DFT results

When Ga3Ir3Li2MgNi3 (No. 44) is calculated with AM05 (remark: doubtful: it includes the strain energy of another functional's geometry), the energy of mixing from MgIrNiGa and LiIrNiGa in the F-43m structure is -6.400 meV/atom.